Calculated properties

formula & method & remark & result \\
\hline
amorphous zirconium silicon oxide (Si/(Zr+Si) = 0.23) & r2SCAN with HSE06's shift & a learned potential made the glass & calculated optical band gap E$_{g}$ from the Tauc plot 5.260 eV; refractive index n at λ = 633 nm 2.030 \\
amorphous Hf55Al23Zr22 oxynitride with 10% N & r2SCAN with HSE06's shift & a learned potential made the glass & calculated optical band gap E$_{g}$ from the Tauc plot 4.515 eV; refractive index n at λ = 633 nm 2.110 \\
a-Ge–Sb–Te (22 at.% Ge, 43 at.% Sb and 35 at.% Te) & r2SCAN with HSE06's shift & a learned potential made the glass; this method failed a lab check: Tauc gap, between like materials & calculated optical band gap E$_{g}$ from the Tauc plot 0.233 eV \\
amorphous Sc40Hf31Al29 oxide & r2SCAN with HSE06's shift & a learned potential made the glass & calculated optical band gap E$_{g}$ from the Tauc plot 5.572 eV; refractive index n at λ = 633 nm 1.996 \\
a-Al-B-O-N (cation ratio Al:B = 58:42, N/(N+O) = 0.3) & r2SCAN with HSE06's shift & a learned potential made the glass & calculated optical band gap E$_{g}$ from the Tauc plot 5.247 eV; refractive index n at λ = 633 nm 1.755 \\
a-Zr$_{0.55}$Al$_{0.45}$O$_{x}$ & r2SCAN with HSE06's shift & a learned potential made the glass & calculated optical band gap E$_{g}$ from the Tauc plot 5.290 eV; refractive index n at λ = 633 nm 1.990 \\
a-Si$_{0.55}$Ge$_{0.27}$Mg$_{0.18}$O$_{x}$ & r2SCAN with HSE06's shift & a learned potential made the glass & calculated optical band gap E$_{g}$ from the Tauc plot 5.200 eV; refractive index n at λ = 633 nm 1.567 \\
a-Ge$_{0.67}$Zr$_{0.22}$Ta$_{0.11}$O$_{x}$ & r2SCAN with HSE06's shift & a learned potential made the glass & calculated optical band gap E$_{g}$ from the Tauc plot 5.124 eV; refractive index n at λ = 633 nm 1.822 \\